Computed values

Formula, Space group, Case, Method, Remark, Result
Zr2Lu3YP6, Amm2, +1.5% biaxial (010) strain at constant perpendicular cell length, r2SCAN+SOC, -, DOS near E_F (about ±0.4 eV) 0.263 states/eV per atom
orthorhombic cesium lead bromide, -, uniaxial strain ∥ [100]: -2.4%, GGA-PBEsol, without LO-TO splitting, highest-frequency Γ mode without LO–TO splitting 146 cm-1
AlZnPdRh, P4mm, -, HISS, -, lowest zone-center optical phonon frequency (negative if imaginary) 126.0 cm-1
HfZrVN3, P63mc, -, PET-OMat-S (machine-learned potential), -, compression modulus 266 GPa
Cu2GeCl6, R-3, -, PET-OMat-S+D3(BJ) (machine-learned potential), -, compression modulus 20 GPa
SnInTlHgI4, Cm, -, BLYP, doubtful: it relaxed to a cell whose proportions differ from the given one's by over 8%, electron effective mass m* 0.48 m_e
AlInPdBa, R3m, -, rMS-RPBEl, -, volume per atom 27.5 Å^3/atom
FeV2S6, C2/m, -, rVV10, -, volume per atom 17.5 Å^3/atom
nickel trialuminide, C2/m, +2% axial strain along [100] at fixed cross-section, GGA-PBEsol, without LO-TO splitting, highest-frequency Γ mode without LO–TO splitting 387 cm-1
ZrLaAs, P4/nmm, -, PET-MAD-S 1.6 (machine-learned potential), without LO-TO splitting, highest-frequency Γ mode without LO–TO splitting 229 cm-1
AuAg2Ti, Fmmm, -, WC, doubtful: it includes the strain energy of another functional's geometry, "energy of mixing ΔE_mix (reference states: TiAu3 and TiAg3, both in space group I4/mmm) -2.722 meV/atom"
LaZnN, P42/mmc, -, r²SCAN, -, crystallographic density D_x 6.623 g/cm³; mean nearest-neighbour (NN) spacing 2.189 Å; unit-cell edge length a 3.918 Å; unit cell dimension c 7.130 Å; avg. NN distance at the Zn site (2 neighbors) 1.959 Å
ZnRhHfSc, P4mm, -, GGA-PBEsol, -, formation energy -0.60 eV/atom
PtNbTa3, Cm, -, LDA, -, DOS near E_F (about ±0.4 eV) 0.803 states/eV per atom
PbVO2, R-3m, uniaxial strain ∥ [1-100]: +1%, r²SCAN, without LO-TO splitting, highest-frequency Γ mode without LO–TO splitting 520 cm-1
CsK2I2Br, Immm, -, HSE06+BSE, -, binding energy of the first direct exciton 0.783 eV; lowest optically allowed excitonic transition energy 4.014 eV; index of refraction at 589 nm (excitons included) 1.854
Ga5InAs3Sb3, P3m1, -, HSE, doubtful: the gap is so narrow that the bands may be inverted, harmonic average of the effective mass of holes over crystal directions 0.084 m_e
Y2GeBrCl, C2/m, -, r2SCAN+D3(BJ), doubtful: the gap is so narrow that the bands may be inverted, harmonic average of the effective mass of holes over crystal directions 0.567 m_e
Ti3W, Pm-3n, -, r²SCAN, -, DOS near E_F (about ±0.2 eV) 2.020 states/eV per atom
TiCd2Se2S2, Fmm2, -, r²SCAN, -, harmonic average of the effective mass of holes over crystal directions 0.892 m_e
Pt2Mg, P-62m, -, HSE, doubtful: it includes the strain energy of another functional's geometry, formation energy -0.68 eV/atom
PdZr2Sb3, P-4m2, -, LDA+SOC, -, DOS near E_F (about ±0.2 eV) 0.543 states/eV per atom
In2BaTe2Se2, C2, -, GGA-PBEsol, -, formation energy -0.86 eV/atom
K2TlTaSe4, I-42m, -1.2% biaxial strain in the (001) plane, GGA-PBEsol, -, volume per atom 30.1 Å^3/atom